Calculated properties

[MACE-MPA-0 (machine-learned potential)] InAl2BSb4 (R3m, rhombohedral): Hill-averaged shear modulus GH = 20.38 GPa, Hill-averaged Young's modulus = 54.12 GPa, elastic constant C11 = 79.63 GPa, elastic constant C12 = 35.79 GPa, elastic constant C13 = 36.51 GPa, elastic constant C33 = 96.20 GPa
[SevenNet-0 (machine-learned potential)] ordered SrTe0.8Se0.2 (C2/m, monoclinic): Hill-averaged shear modulus GH = 16.42 GPa, Hill-averaged Young's modulus = 41.84 GPa, maximum zone-centre phonon frequency ω_max of the modelled cell = 123.0 cm⁻¹, ν_VRH = 0.274, polycrystalline longitudinal elastic wave velocity vl = 3.368 km s⁻¹, S-wave velocity of the polycrystalline material = 1.879 km s⁻¹
[PET-MAD-S 1.6 (machine-learned potential)] PbSn2SSe2 (P-3m1, trigonal): Hill-averaged shear modulus GH = 24.82 GPa, Hill-averaged Young's modulus = 63.88 GPa, elastic constant C11 = 82.38 GPa, elastic constant C12 = 29.01 GPa, elastic constant C13 = 38.88 GPa, elastic constant C33 = 71.20 GPa
[MACE-MPA-0 (machine-learned potential)] CaAg2SiSe3S (P1): Hill-averaged shear modulus GH = 9.69 GPa, Hill-averaged Young's modulus = 24.65 GPa, maximum zone-centre phonon frequency ω_max of the modelled cell = 461.0 cm⁻¹, ν_VRH = 0.272, polycrystalline longitudinal elastic wave velocity vl = 2.602 km s⁻¹, S-wave velocity of the polycrystalline material = 1.455 km s⁻¹
[MACE-MPA-0 (machine-learned potential)] La6As2SbP3 (C2/m, monoclinic): Hill-averaged shear modulus GH = 41.54 GPa, Hill-averaged Young's modulus = 102.1 GPa, maximum zone-centre phonon frequency ω_max of the modelled cell = 228.9 cm⁻¹, ν_VRH = 0.229, polycrystalline longitudinal elastic wave velocity vl = 4.589 km s⁻¹, S-wave velocity of the polycrystalline material = 2.721 km s⁻¹
[MACE-MPA-0 (machine-learned potential)] Pd7Sb (Fm-3m, cubic): Hill-averaged shear modulus GH = 42.19 GPa, Hill-averaged Young's modulus = 115.8 GPa, elastic constant C11 = 180.8 GPa, elastic constant C12 = 136.5 GPa, elastic constant C44 = 64.84 GPa, ν_VRH = 0.372
[PET-OMAD-S (machine-learned potential)] RuCu2Al (Pmmm, orthorhombic): Hill-averaged shear modulus GH = 75.70 GPa, Hill-averaged Young's modulus = 198.5 GPa, ν_VRH = 0.311, polycrystalline longitudinal elastic wave velocity vl = 5.683 km s⁻¹, S-wave velocity of the polycrystalline material = 2.975 km s⁻¹, ΘD (elastic) = 428.2 K
[MACE-MPA-0+D3(BJ) (machine-learned potential)] Ba2SbAsO6 (Fm-3m, cubic): Hill-averaged shear modulus GH = 58.49 GPa, Hill-averaged Young's modulus = 152.2 GPa, maximum zone-centre phonon frequency ω_max of the modelled cell = 394.0 cm⁻¹, ν_VRH = 0.301, polycrystalline longitudinal elastic wave velocity vl = 5.620 km s⁻¹, S-wave velocity of the polycrystalline material = 2.998 km s⁻¹
[r²SCAN] YInTe2 (Amm2): Hill-averaged shear modulus GH = 31.44 GPa, Hill-averaged Young's modulus = 77.96 GPa, ν_VRH = 0.240, polycrystalline longitudinal elastic wave velocity vl = 3.746 km s⁻¹, S-wave velocity of the polycrystalline material = 2.192 km s⁻¹, ΘD (elastic) = 235.2 K
[GFN1-xTB (tight binding)] SnSi5 (P2/m): Hill-averaged shear modulus GH = 36.94 GPa, Hill-averaged Young's modulus = 95.63 GPa, ν_VRH = 0.294, Vickers hardness HV from an empirical formula = 5.578 GPa, polycrystalline longitudinal elastic wave velocity vl = 6.425 km s⁻¹, S-wave velocity of the polycrystalline material = 3.468 km s⁻¹
[PET-MAD-S 1.6 (machine-learned potential)] V4Rh4Ga2BiSb (I-4, tetragonal): Hill-averaged shear modulus GH = 41.75 GPa, Hill-averaged Young's modulus = 114.7 GPa, elastic constant C11 = 202.8 GPa, elastic constant C12 = 124.6 GPa, elastic constant C13 = 125.1 GPa, elastic constant C33 = 211.0 GPa
[PET-OMat-S (machine-learned potential)] Hg8S6SeTe (R3m, rhombohedral): Hill-averaged shear modulus GH = 14.94 GPa, Hill-averaged Young's modulus = 40.34 GPa, elastic constant C11 = 68.00 GPa, elastic constant C12 = 33.19 GPa, elastic constant C13 = 30.84 GPa, elastic constant C33 = 77.82 GPa
[PET-OMat-S (machine-learned potential)] Sr3CaRh6Mg2 (R3m, rhombohedral): Hill-averaged shear modulus GH = 29.42 GPa, Hill-averaged Young's modulus = 78.42 GPa, maximum zone-centre phonon frequency ω_max of the modelled cell = 300.5 cm⁻¹, enthalpy of mixing ΔH_mix from the R-3m end members Ca2Rh3Mg and Sr2Rh3Mg = 4.374 meV/atom, ν_VRH = 0.333, polycrystalline longitudinal elastic wave velocity vl = 4.207 km s⁻¹
[GGA-PBEsol] CaZn3O4 (R-3m, rhombohedral): Hill-averaged shear modulus GH = 58.17 GPa, Hill-averaged Young's modulus = 156.0 GPa, elastic constant C11 = 255.1 GPa, elastic constant C12 = 132.3 GPa, elastic constant C13 = 108.3 GPa
[MACE-MPA-0 (machine-learned potential)] Cd2SnSiBi4 (I-42m, tetragonal): Hill-averaged shear modulus GH = 5.67 GPa, Hill-averaged Young's modulus = 15.99 GPa, elastic constant C11 = 35.50 GPa, elastic constant C12 = 25.56 GPa, elastic constant C13 = 27.12 GPa, elastic constant C33 = 35.07 GPa
[GGA-PBEsol] AlAs (P42/mnm, tetragonal): Hill-averaged shear modulus GH = 23.10 GPa, Hill-averaged Young's modulus = 62.04 GPa, elastic constant C11 = 79.29 GPa, elastic constant C12 = 61.00 GPa, elastic constant C13 = 45.83 GPa; vs measured: AlAs (F-43m): shear modulus = 44 GPa, Young's modulus = 116 GPa
[AM05] Be4SO3 (P-43m, cubic): Hill-averaged shear modulus GH = 112.8 GPa, Hill-averaged Young's modulus = 275.3 GPa, maximum zone-centre phonon frequency ω_max of the modelled cell = 939.7 cm⁻¹, enthalpy of mixing ΔH_mix from the F-43m end members BeS and BeO = 267.9 meV/atom, ν_VRH = 0.220, polycrystalline longitudinal elastic wave velocity vl = 10.59 km s⁻¹
[PET-OMAD-S (machine-learned potential)] Ca2AuAs (Fm-3m, cubic): Hill-averaged shear modulus GH = 30.73 GPa, Hill-averaged Young's modulus = 77.30 GPa, elastic constant C11 = 113.0 GPa, elastic constant C12 = 23.17 GPa, elastic constant C44 = 23.74 GPa, ν_VRH = 0.258
[GGA-PBEsol] Ba2Sr2Ca4Si3Ge (I4mm, tetragonal): Hill-averaged shear modulus GH = 17.75 GPa, Hill-averaged Young's modulus = 45.16 GPa, elastic constant C11 = 58.88 GPa, elastic constant C12 = 11.10 GPa, elastic constant C13 = 24.84 GPa, elastic constant C33 = 61.02 GPa
[LDA+U] Sr4TiSnO8 (C2/m): Hill-averaged shear modulus GH = 70.50 GPa, Hill-averaged Young's modulus = 181.2 GPa, maximum zone-centre phonon frequency ω_max of the modelled cell = 818.9 cm⁻¹, ν_VRH = 0.285, polycrystalline longitudinal elastic wave velocity vl = 6.469 km s⁻¹, S-wave velocity of the polycrystalline material = 3.545 km s⁻¹
[GGA-PBEsol] Be2Cd4SeTe5 (P3m1, trigonal): Hill-averaged shear modulus GH = 17.32 GPa, Hill-averaged Young's modulus = 46.24 GPa, elastic constant C11 = 68.69 GPa, elastic constant C12 = 31.85 GPa, elastic constant C13 = 32.43 GPa
[PET-OMat-S (machine-learned potential)] Hf2CoN (Cmcm, orthorhombic) (remark: doubtful: the cell is unstable against strain in DFT): Hill-averaged shear modulus GH = 73.70 GPa, Hill-averaged Young's modulus = 194.6 GPa, ν_VRH = 0.320, polycrystalline longitudinal elastic wave velocity vl = 4.677 km s⁻¹, S-wave velocity of the polycrystalline material = 2.406 km s⁻¹, ΘD (elastic) = 332.7 K
[GGA-PBEsol] LiHg2TlSe3S (Cm): Hill-averaged shear modulus GH = 12.81 GPa, Hill-averaged Young's modulus = 34.67 GPa, maximum zone-centre phonon frequency ω_max of the modelled cell = 377.1 cm⁻¹, enthalpy of mixing ΔH_mix from the I-42m end members LiHg2TlS4 and LiHg2TlSe4 = 0.687 meV/atom, ν_VRH = 0.353, polycrystalline longitudinal elastic wave velocity vl = 2.878 km s⁻¹
[PET-OMat-S (machine-learned potential)] Ga3AlP2N2 (Amm2, orthorhombic): Hill-averaged shear modulus GH = 69.04 GPa, Hill-averaged Young's modulus = 170.5 GPa, ν_VRH = 0.235, Vickers hardness HV from an empirical formula = 10.43 GPa, polycrystalline longitudinal elastic wave velocity vl = 6.806 km s⁻¹, S-wave velocity of the polycrystalline material = 4.006 km s⁻¹
[PET-OMAD-S (machine-learned potential)] A15 V3Au: Hill-averaged shear modulus GH = 69.93 GPa, Hill-averaged Young's modulus = 187.4 GPa, elastic constant C11 = 340.1 GPa, elastic constant C12 = 123.0 GPa, elastic constant C44 = 51.72 GPa, ν_VRH = 0.340
[PET-MAD-S 1.6 (machine-learned potential)] InGa2NSb2 (Cm, monoclinic): Hill-averaged shear modulus GH = 27.42 GPa, Hill-averaged Young's modulus = 71.66 GPa, ν_VRH = 0.307, polycrystalline longitudinal elastic wave velocity vl = 4.018 km s⁻¹, S-wave velocity of the polycrystalline material = 2.121 km s⁻¹, ΘD (elastic) = 247.4 K
[PET-OMAD-S (machine-learned potential)] Ba2MgTeO6 (Fm-3m, cubic): Hill-averaged shear modulus GH = 76.99 GPa, Hill-averaged Young's modulus = 190.3 GPa, elastic constant C11 = 201.8 GPa, elastic constant C12 = 79.00 GPa, elastic constant C44 = 89.58 GPa, ν_VRH = 0.236
[MACE-MPA-0 (machine-learned potential)] Sr2Ir2AlSi (P4mm, tetragonal): Hill-averaged shear modulus GH = 32.70 GPa, Hill-averaged Young's modulus = 78.74 GPa, elastic constant C11 = 126.1 GPa, elastic constant C12 = 32.64 GPa, elastic constant C13 = 23.26 GPa, elastic constant C33 = 43.54 GPa
[PET-OMat-S (machine-learned potential)] Y3Ru2Pt (P4/mmm, tetragonal): Hill-averaged shear modulus GH = 40.74 GPa, Hill-averaged Young's modulus = 108.9 GPa, elastic constant C11 = 185.4 GPa, elastic constant C12 = 68.43 GPa, elastic constant C13 = 81.02 GPa, elastic constant C33 = 164.6 GPa
[rVV10] BiSb3Se2Te4 (Pm, monoclinic): Hill-averaged shear modulus GH = 20.04 GPa, Hill-averaged Young's modulus = 50.36 GPa, maximum zone-centre phonon frequency ω_max of the modelled cell = 162.6 cm⁻¹, enthalpy of mixing ΔH_mix from the R-3m end members Sb2SeTe2 and Bi2SeTe2 = 1.203 meV/atom, ν_VRH = 0.257
[GGA-PBEsol] Li2TlGaS4 (I-4, tetragonal): Hill-averaged shear modulus GH = 17.42 GPa, Hill-averaged Young's modulus = 45.75 GPa, elastic constant C11 = 53.08 GPa, elastic constant C12 = 30.22 GPa, elastic constant C13 = 36.02 GPa
[MACE-MPA-0 (machine-learned potential)] Sc6In2GaS3 (C2/m, monoclinic): Hill-averaged shear modulus GH = 42.02 GPa, Hill-averaged Young's modulus = 106.8 GPa, maximum zone-centre phonon frequency ω_max of the modelled cell = 327.7 cm⁻¹, enthalpy of mixing ΔH_mix from the R-3m end members Sc2InS and Sc2GaS = 18.81 meV/atom, ν_VRH = 0.271, polycrystalline longitudinal elastic wave velocity vl = 5.461 km s⁻¹